| formula | case | theory | upward displacement of the Zn atom at 110.18 fs [Å] | upward displacement of the Zn atom at 146.18 fs [Å] |
|---|---|---|---|---|
| unterminated wurtzite-phase ZnO(10-10) | recoil ejection of Zn from the surface, Zn sitting 0.34 Å below the top atom, 3-fold coordinated to substrate O, one run after a 9.847 eV kick straight out along the normal, lateral cell area 1.34 nm², 0 K | r2SCAN molecular dynamics | 3.53 | 4.01 |